As₂B₅P₃ in R3m, No. 160
functional: MACE-MPA-0 (machine-learned potential)
remark: without LO-TO splitting
ω_max(Γ): 575 1/cm

AsNb₂P in Imm2, No. 44, uniaxially strained by +1% along [100], zero transverse strain
functional: GGA-PBE
remark: doubtful
DOS near EF (about ±0.2 eV): 0.184 states/eV per atom